Calculated properties

1. MgCu4P2 in P42/mnm, #136, under biaxial strain of -2.4% in the (001) plane: HSE03 theoretical E_g 0.0 eV